Simulation summary

[r²SCAN] (210)-oriented Si surface (Fd-3m), 18.2 Å thick slab, relaxed (1×1) surface, cleaved between atomic layers 0.61 Å apart (remark: may be a surface state): binding energy of the highest occupied state relative to the vacuum level = 5.02 eV